compound; space group; case; theory; result
BaCuO2; #51; -; LDA+U; "near-Fermi-level density of states (DOS, window half-width ≈ 0.2 eV) 0.183 states/eV per atom; near-E_F spin polarization -42.06 %; max. atomic spin moment m_s 0.545 μ_B"
TiSeS; P-3m1; -; PBE+D3(BJ); near-Fermi-level density of states (DOS, window half-width ≈ 0.2 eV) 0.275 states/eV per atom
NbS4W; -; nanosheet, uniaxially strained in-plane by -2%, normal to a shortest lattice vector; LDA; near-Fermi-level density of states (DOS, window half-width ≈ 0.2 eV) 0.476 states/eV per atom
CW2; #162; -; WC; near-Fermi-level density of states (DOS, window half-width ≈ 0.2 eV) 0.583 states/eV per atom